| formula | case | functional | remark | result |
|---|---|---|---|---|
| HfO₂(1̄11) (monoclinic, hydroxylated, terminal OH 2.3/nm², bridging OH 2.3/nm²) | reaction [C4H9S]* + MoO2Cl2 → Cl* + [C4H9S]MoO2Cl* at a full inhibitor layer of butanethiol (bound by BuSH + OH* → C4H9S* + H2O; 3.8 per nm²), less one molecule per cell,, 1.31 nm² supercell, gas pressure 10 Pa | transition-state theory on optB88-vdW//r²SCAN+rVV10 | not checked against measurements; from a constrained structure, not a true saddle; in the adsorbed product the ligand only bridges to the surface; the product can fall back, so it assumes a further step that takes 1 s; the separated products may be too high; with estimated vibrations | log10 of the net rate per site in s⁻¹, ignoring competing reactions (250 °C) -1.4; log10 of the net rate per site in s⁻¹, ignoring competing reactions (400 °C) -1.5; log10 of the net rate per site in s⁻¹, ignoring competing reactions (550 °C) -3.5 |
| clean (100)-oriented TiN surface | reaction [C3H5O]* + Ru(tmm)(CO)3 → [C3H5O]Ru(tmm)(CO)2* + CO (Ru(tmm)(CO)3 = tricarbonyl(trimethylenemethane)ruthenium) at a full inhibitor layer of acetone (bound by acetone → C3H5O* + ½ H2; 3.4 per nm²), less one molecule per cell,, simulation cell cross-section 1.78 nm² | rev-vdW-DF2//r²SCAN+rVV10 | not checked against measurements | transition-state energy (relative to the separated reactants) 0.75 eV; activation barrier (from the adsorbed state) 1.43 eV; reaction energy (from the separated reactants to the adsorbed products) 0.35 eV; reaction energy (from the separated reactants to the separated products) 0.62 eV |
| clean W(110) surface | reaction HfCl4 → HfCl3* + Cl* at a full inhibitor layer of 1-octanethiol (bound by OctSH → C8H17S* + ½ H2; 6.1 per nm²), 1.48 nm² supercell, gas pressure 10 Pa | transition-state theory on r²SCAN+rVV10 | not checked against measurements; a higher saddle may lie on the way; an unconfirmed saddle; with estimated vibrations | Arrhenius activation energy of the reaction from the adsorbed state (250 °C) 2.90 eV; log10 of the prefactor of the reaction from the adsorbed state in s⁻¹ (250 °C) 11.3; log10 of the rate constant of the reaction from the adsorbed state in s⁻¹ (250 °C) -16.6; log10 of the reverse rate constant in s⁻¹ (250 °C) 10.3; log10 of the forward rate per site in s⁻¹, ignoring the reverse reaction (250 °C) -27.3 |
| bare Rh(111) | reaction Hf(NMe2)4 → C8H23HfN4* + H* (by C-H scission; Hf(NMe2)4 = tetrakis(dimethylamido)hafnium) at a full inhibitor layer of butanethiol (bound by BuSH → C4H9S* + ½ H2; 7.0 per nm²), less one molecule per cell,, 0.99 nm² cell, gas at 10 Pa | transition-state theory on optB88-vdW//r²SCAN+rVV10 | not checked against measurements; a surface atom is drawn up, over an unknown barrier; from a constrained structure, not a true saddle; its electronic state is in doubt; r2SCAN+rVV10's magnetism here may be an artefact; the final products' energy is unknown; the reference layer relaxed to a lower form; with estimated vibrations | log10 of the net rate per site in s⁻¹, ignoring competing reactions (150 °C) -45.2; log10 of the net rate per site in s⁻¹, ignoring competing reactions (250 °C) -37.9; log10 of the net rate per site in s⁻¹, ignoring competing reactions (350 °C) -32.9 |
| clean Cu(111) surface | reaction Mn(EtCp)2 → Mn(EtCp)* + EtCp* (Mn(EtCp)2 = bis(ethylcyclopentadienyl)manganese), simulation cell cross-section 0.88 nm² | r²SCAN+rVV10 | this method missed its lab check on barriers; crowded by its periodic images; the gas's spin state is unsure | transition-state energy (relative to the separated reactants) -1.52 eV |
| native oxide of molybdenum, modeled as amorphous MoO₃ with 4.1 OH per nm² | reaction MoCl5 → MoCl4* + Cl* at a full inhibitor layer of bis(dimethylamino)dimethylsilane (bound by SiMe2(NMe2)2 + H* → SiC4H12N* + C2H7N; 2.0 per nm²), 1.46 nm² supercell, gas pressure 10 Pa | transition-state theory on optB88-vdW//r²SCAN+rVV10 | not checked against measurements; a structure isn't fully relaxed; an unconfirmed saddle; one patch of a glass that a learned potential made; with estimated vibrations | log10 of the rate constant of the reaction from the adsorbed state in s⁻¹ (400 °C) 13.0 |
| clean Co(0001) surface | reaction Ru(tmm)(CO)3 → Ru(tmm)(CO)2* + CO* (Ru(tmm)(CO)3 = tricarbonyl(trimethylenemethane)ruthenium) at a full inhibitor layer of (dimethylamino)trimethylsilane (bound by SiMe3(NMe2) → SiC5H14N* + ½ H2; 2.0 per nm²), 1.47 nm² supercell, gas pressure 10 Pa | transition-state theory on optB88-vdW//r²SCAN+rVV10 | not checked against measurements; from a constrained structure, not a true saddle; the inhibitors move aside, over an unknown barrier; the top may be a constrained point on the way into the layer; with estimated vibrations | Arrhenius activation energy of the reaction from the adsorbed state (250 °C) 0.31 eV; log10 of the rate constant of the reaction from the adsorbed state in s⁻¹ (250 °C) 9.9; log10 of the reverse rate constant in s⁻¹ (250 °C) -1.3; log10 of the forward rate per site in s⁻¹, ignoring the reverse reaction (250 °C) 3.5 |
| bare Ru(0001) | reaction HfCp2Me2 → C12H15Hf* + H* (by C-H scission; HfCp2Me2 = bis(cyclopentadienyl)dimethylhafnium) at a full inhibitor layer of aniline (bound by aniline → C6H6N* + ½ H2; 1.9 per nm²), 1.57 nm² cell, gas at 10 Pa | transition-state theory on r²SCAN+rVV10 | not checked against measurements; with estimated vibrations | Arrhenius activation energy of the reaction from the adsorbed state (250 °C) 0.07 eV; log10 of the prefactor of the reaction from the adsorbed state in s⁻¹ (250 °C) 10.6; log10 of the rate constant of the reaction from the adsorbed state in s⁻¹ (250 °C) 9.9; log10 of the reverse rate constant in s⁻¹ (250 °C) 4.7; log10 of the reaction probability per collision (250 °C) -0.3 |